First-principles data

ScHf5Nb2Mn8Fe3 (P-6m2) was studied in r2SCAN, where its volume equals 15.9 Å³/atom. Tl4SnTe3 (I4/mcm) was studied in r²SCAN+rVV10, where its net magnetic moment μ equals 0.00 μ_B/atom. Within r²SCAN+rVV10, Pd5Te3 (Ama2, #40) is found to have a ΔE_f of -0.35 eV/atom. Mn5Ir2Ga (P-4m2, #115) was studied in r2SCAN, where its magnetisation μ_0M computed with the r²SCAN functional equals 0.44 T, its self-consistent r2SCAN anisotropy field equals 49.1 T, its theoretical limit of the maximum energy product (self-consistent r2SCAN) equals 38 kJ/m³ and its κ (magnetic hardness, r2SCAN, self-consistent) equals 7.47. LaPtNbO6 (P21/c) was studied in r2SCAN, where its ΔE_f equals -2.44 eV/atom. Fe2Ir3 (R-3m, #166) was studied in r2SCAN, where its maximum on-site magnetic moment equals 3.08 μ_B, its saturation magnetisation μ_0M_s equals 0.00 T, its unsigned degree of spin polarisation at E_F equals 0.00 % and its E(lowest non-FM order) − E(FM) equals -61 meV per magnetic atom. LiLaHf2N4 (Immm, #71) (spin-paired calculation) was studied in r2SCAN, where its ρ equals 9.24 g/cm^3, its cohesive energy equals 6.26 eV/atom and its DOS at E_F equals 0.104 per eV per atom. CrMoO3 (R3c, #161) (start: HSE06) was studied in G0W0 from HSE06, where its E_g (G0W0/HSE06) equals 2.61 eV, its minimum direct quasiparticle gap within a single spin channel (G_0W_0, HSE06 starting point) equals 3.61 eV, its exchange splitting of the conduction band minimum from G0W0 on top of HSE06 equals 0.86 eV and its VBM exchange splitting ΔE_ex (G₀W₀/HSE06) equals 1.76 eV. Within r²SCAN+rVV10, Mn3AlAs3 (C222_1, #20) is found to have a volume of 21.1 Å³/atom. Within r²SCAN+rVV10, KTeF5 (Pbcm, #57) is found to have a ΔE_f of -2.61 eV/atom. LaMnHfO5 (Pbam, #55) was studied in r²SCAN+U, where its maximum on-site magnetic moment equals 3.35 μ_B, its saturation magnetisation μ_0M_s equals 0.00 T and its E(lowest non-FM order) − E(FM) equals -19 meV per magnetic atom. Zn3NiS5 (P-6m2, #187) was studied in r²SCAN+rVV10, where its ΔE_f equals -0.48 eV/atom. Within r2SCAN, Ba4CoFeN4 (Pnma) is found to have a maximum on-site magnetic moment of 2.48 μ_B and a saturation magnetisation μ_0M_s of 0.00 T. P8O17 (P2_1/m, #11) was studied in HSE06, where its theoretical E_g equals 5.98 eV. β-NaFeO2-type MgSnN2 was studied in AFQMC on cohesion (with the RPA's size correction), where its AFQMC cohesive energy equals 4.20 eV/atom and its correlation fraction of the cohesive energy (E_coh^corr/E_coh) equals 50 %. Within r²SCAN+rVV10, Hg4SiO4 (C2/c, #15) is found to have a volume of 16.5 Å³/atom.